First-principles data

CCHCHCO* → CCCHCO* + H* on Mo(110) by rev-vdW-DF2 (remark: not checked against measurements) => reaction energy (each species adsorbed separately) 0.06 eV
acac* + HCOOH* → Hacac* + HCOO* on Ru(101̄5), Hacac: acetylacetone (enol), acac: acetylacetonate by optB88-vdW//rev-vdW-DF2 (remark: not checked against measurements) => reaction energy (each species adsorbed separately) -0.69 eV